Cu₃AsS₄ [#215], W-on-As substitution, 1 in 4
functional: r2SCAN
DOS within ~0.4 eV of EF: 0.239 states/eV per atom

Ti₄SbN₂S [#187], neutral C interstitial defect, 32-atom cell
functional: vdW-DF3-opt1
DOS within ~0.4 eV of EF: 0.468 states/eV per atom

CrSi₄P₄ [#1], neutral Si monovacancy (site 4 of 4), 36-atom cell
functional: r2SCAN
DOS within ~0.4 eV of EF: 0.136 states/eV per atom
spin polarization ratio near the Fermi energy: -49.28 %
M_tot per cell: 11.99 μ_B
largest local spin magnetic moment μ_spin: 3.290 μ_B

Nb₅Si₂P [#69], neutral P-on-Si antisite, 32-atom cell
functional: WC
DOS within ~0.4 eV of EF: 0.545 states/eV per atom

Nb2Co3Sn [P63/mmc]
functional: HSE06
DOS within ~0.4 eV of EF: 0.804 states/eV per atom

Y2Ir3NiAl4 [P-4m2]
functional: r²SCAN+rVV10
DOS within ~0.4 eV of EF: 0.516 states/eV per atom

ordered Hf₀.₆Ti₀.₄C [#12], Ag-on-Ti substitution, 1 in 6
functional: HSE06
DOS within ~0.4 eV of EF: 0.160 states/eV per atom

Mg2Sc3Ni3 [P63/mcm], neutral Sc-on-Mg antisite, 32-atom cell
functional: vdW-DF3-opt1
DOS within ~0.4 eV of EF: 0.836 states/eV per atom

A15 Ta₃Au [#223], Pb-on-Ta substitution, 1 in 24
functional: TM
remark: doubtful: the average over energy may be far from the value at the Fermi level itself, and can even change the other way
DOS within ~0.4 eV of EF: 0.980 states/eV per atom

Hf-Zr-Al compound HfZr₅Al₆ [#44], close pair
functional: HISS
DOS within ~0.4 eV of EF: 0.478 states/eV per atom

Mo-Cr compound MoCr₄ [#87], neutral Mo monovacancy, 25-atom cell
functional: HSE06
remark: doubtful: the average over energy may be far from the value at the Fermi level itself, and can even change the other way
DOS within ~0.4 eV of EF: 0.527 states/eV per atom

Zr-Ni-Ga compound ZrNi₄Ga [#216], neutral Zr-on-Ni antisite, 24-atom cell
functional: AM05
DOS within ~0.4 eV of EF: 0.717 states/eV per atom

V-Ni-Pd compound V₄NiPd₂ [#65]
functional: HSE06
DOS within ~0.4 eV of EF: 0.701 states/eV per atom
maximum zone-centre phonon frequency ω_max of the modelled cell: 387.3 cm⁻¹
formation energy referenced to the P6/mmm phases of V₄Ni₃ and V₄Pd₃: -13.18 meV per atom

Hf-V-Fe compound Hf₂V₃Fe [#166]
functional: LDA
DOS within ~0.4 eV of EF: 1.041 states/eV per atom

V-Mo compound VMo₄ [#166], Zr-on-vanadium substitution, 1 in 7
functional: r²SCAN+SOC
DOS within ~0.4 eV of EF: 0.523 states/eV per atom

WMo3 [Pm-3n], neutral W-on-Mo antisite, 32-atom cell
functional: HSE06
DOS within ~0.4 eV of EF: 0.397 states/eV per atom

Ti-Co-Ni compound Ti₄Co₃Ni [#38]
functional: HSEsol
DOS within ~0.4 eV of EF: 0.494 states/eV per atom

WRuB4 [P-6m2], Hf substituting for W, 1 in 4
functional: HSE06
DOS within ~0.4 eV of EF: 0.236 states/eV per atom

CV2 [P-3m1]
functional: HSE06
DOS within ~0.4 eV of EF: 0.342 states/eV per atom

W-Ru-Ni compound W₂RuNi [#123], Cu-on-Ni substitution, 1 in 8
functional: r2SCAN
remark: doubtful: the average over energy may be far from the value at the Fermi level itself, and can even change the other way
DOS within ~0.4 eV of EF: 0.552 states/eV per atom

Mo-Rh-Pt compound Mo₂RhPt [#123], neutral Rh-on-Mo antisite, 32-atom cell
functional: r2SCAN
DOS within ~0.4 eV of EF: 0.737 states/eV per atom

Ga2AlN2P [P63mc]
functional: optB88-vdW
DOS within ~0.4 eV of EF: 0.052 states/eV per atom

Fe-Pd-Cu compound FePd₂Cu [#123], neutral O interstitial defect, 32-atom cell
functional: PBEsol
DOS within ~0.4 eV of EF: 0.683 states/eV per atom
spin polarization ratio near the Fermi energy: -41.15 %
M_tot per cell: 28.04 μ_B
largest local spin magnetic moment μ_spin: 2.984 μ_B

Ta-Co-Ag compound TaCo₄Ag [#216], Au-on-Ag substitution, 1 in 4
functional: LDA
DOS within ~0.4 eV of EF: 1.387 states/eV per atom
spin polarization ratio near the Fermi energy: -38.33 %
M_tot per cell: 8.881 μ_B
largest local spin magnetic moment μ_spin: 0.637 μ_B